Within HISS + transition-state theory with r²SCAN prefactors, an interstitial H2 molecule in amorphous In-Zn oxide (In:Zn = 1:5) (mean over sites beside voids) (remark: a learned potential made the glass; not checked against measurements) is found to have a lg of the lowest-barrier H2 hop rate in s⁻¹ at 100 °C and charge 0 of 2.5, a lg of the lowest-barrier H2 hop rate in s⁻¹ at 250 °C and charge 0 of 5.3 and a lg of the lowest-barrier H2 hop rate in s⁻¹ at 400 °C and charge 0 of 6.8.